Simulation summary

r²SCAN+U with independent particles and r²SCAN+U's gap, at long wavelengths run on copper monoxide (C2/c), gap: own, wavelength: 589, thickness: 30 finished: index of refraction n(λ → ∞) at the independent-particle level = 2.72, independent-particle birefringence Δn in the long-wavelength limit = 0.500 [measured: CuO (tenorite, C2/c): refractive index = 2.63 (at 589 nm, single value given for biaxial crystal), size of the birefringence = 0.54 (single crystal)]
r²SCAN with independent particles and G0W0's gap, at long wavelengths run on tetragonal ZrOS (P4/nmm), gap: G0W0, wavelength: 193, thickness: 500 finished: index of refraction n(λ → ∞) at the independent-particle level = 2.90, independent-particle birefringence Δn in the long-wavelength limit = 0.045
r²SCAN+U with independent particles and HSE06's gap, at long wavelengths run on MgBeTi2V2O8 (C222_1), gap: HSE06, wavelength: 589, thickness: 30 finished: index of refraction n(λ → ∞) at the independent-particle level = 2.46, independent-particle birefringence Δn in the long-wavelength limit = 0.094
r²SCAN+rVV10 with independent particles and HSE06's gap, at long wavelengths run on TiRuTe (F-43m), gap: HSE06, wavelength: 1550, thickness: 500 finished: index of refraction n(λ → ∞) at the independent-particle level = 4.01, independent-particle birefringence Δn in the long-wavelength limit = 0.000
r²SCAN with independent particles and r²SCANh's gap, at long wavelengths run on calcium dioxide (I4/mmm), gap: own, wavelength: 589, thickness: 500 finished: index of refraction n(λ → ∞) at the independent-particle level = 1.78, independent-particle birefringence Δn in the long-wavelength limit = 0.158 [measured: refractive index = 1.895 (tetragonal, at 589 nm)]
r²SCAN with independent particles and HSE06's gap, at long wavelengths run on Rb4Hf4Ge3O16 (P1), gap: HSE06, wavelength: 420, thickness: 500 finished: index of refraction n(λ → ∞) at the independent-particle level = 1.62, independent-particle birefringence Δn in the long-wavelength limit = 0.005
r²SCAN with independent particles and G0W0's gap, at long wavelengths run on gallium(II) oxide (Pbca), gap: G0W0, wavelength: 589, thickness: 500 finished: index of refraction n(λ → ∞) at the independent-particle level = 1.93, independent-particle birefringence Δn in the long-wavelength limit = 0.111
r²SCAN+rVV10 with independent particles and HSE06's gap, at long wavelengths run on LiInF2 (I4/mcm), gap: HSE06, wavelength: 589, thickness: 500 finished: index of refraction n(λ → ∞) at the independent-particle level = 2.42, independent-particle birefringence Δn in the long-wavelength limit = 1.438
r²SCAN with independent particles and HSE06's gap, at long wavelengths run on MnCrNbO6 (P312), gap: HSE06, wavelength: 193, thickness: 500 finished: index of refraction n(λ → ∞) at the independent-particle level = 2.64, independent-particle birefringence Δn in the long-wavelength limit = 0.015
r²SCAN with independent particles and G0W0's gap, at long wavelengths run on Ta2O3Cl3 (P4/mmm), gap: G0W0, wavelength: 589, thickness: 500 finished: index of refraction n(λ → ∞) at the independent-particle level = 1.73, independent-particle birefringence Δn in the long-wavelength limit = 0.021
r²SCAN with independent particles and G0W0's gap, at long wavelengths run on DyZrNS2 (C2/m), gap: G0W0, wavelength: 589, thickness: 500 finished: index of refraction n(λ → ∞) at the independent-particle level = 2.57, independent-particle birefringence Δn in the long-wavelength limit = 0.074
r²SCAN+U with independent particles and HSE06's gap, at long wavelengths run on gadolinium nickelate (Pnma), gap: HSE06, wavelength: 633, thickness: 200 finished: index of refraction n(λ → ∞) at the independent-particle level = 3.60, independent-particle birefringence Δn in the long-wavelength limit = 0.112